First-principles data

compound  method  bulk modulus B0 [GPa]
hexagonal NbB2  PBEsol  303